{"compound": "Hg4Cu3Au", "space_group": "P4/mmm, No. 123", "system": "on the lattice of AuCu3Zn4", "method": "DFT-r2SCAN", "remark": "without LO-TO splitting", "ω_max(Γ) [cm-1]": 272}
{"compound": "NbNiPt", "space_group": "C2/c", "method": "DFT-PBEsol", "remark": "without LO-TO splitting", "ω_max(Γ) [cm-1]": 280}
{"compound": "ilmenite-type MnGeO3", "space_group": "R-3, No. 148", "method": "DFT-PBEsol", "remark": "without LO-TO splitting", "ω_max(Γ) [cm-1]": 646}
{"compound": "ordered Ga0.5Al0.5P0.75As0.25", "space_group": "P3m1, No. 156", "method": "DFT-PBEsol", "remark": "without LO-TO splitting", "ω_max(Γ) [cm-1]": 441}
{"compound": "AgSeO3", "space_group": "P2_1/m, No. 11", "method": "DFT-HSE06", "remark": "without LO-TO splitting", "ω_max(Γ) [cm-1]": 867}
{"compound": "Zn2Pd", "space_group": "Fm-3m, No. 225", "system": "on the lattice of PdAl2", "method": "DFT-PBEsol", "remark": "without LO-TO splitting", "ω_max(Γ) [cm-1]": 184}
{"compound": "ordered W0.75Mo0.25STe", "space_group": "P3m1, No. 156", "method": "rVV10", "remark": "without LO-TO splitting", "ω_max(Γ) [cm-1]": 390}
{"compound": "ordered CsPbICl1.5Br0.5", "space_group": "Amm2, No. 38", "system": "+5.4% shear strain between [100] and [001]", "method": "DFT-r2SCAN", "remark": "without LO-TO splitting", "ω_max(Γ) [cm-1]": 217}